First-principles data

Compound  Case  Functional  Remark  Co-adsorption energy of both molecules before reaction (negative if bound) [eV]  Reaction energy (from the separated reactants to the separated products) [eV]  Reaction energy (from the separated reactants to the separated products, at the best site found) [eV]  Reaction energy (from the separated reactants to the adsorbed products, before desorption) [eV]
trimethylsilylated amorphous SiO₂ (2.1 OSi(CH3)3 nm⁻², 2.1 OH nm⁻²)  etch step (*O)3Si(OH) + HF(g) + HF(g) → (*O)2SiF(OH) + *OH + HF(g) (HF breaking the Si-O back bond, with a second HF as the proton's relay), Si center with Si-O distances of 1.60, 1.61, 1.62 and 1.65 Å before reaction, 1.60 Å bond cleaved, 1.45 nm² simulation cell  r2SCAN+rVV10  not checked against measurements; one patch of a glass that a learned potential made; one site of one small amorphous model  -1.18  0.42  -1.02  -0.06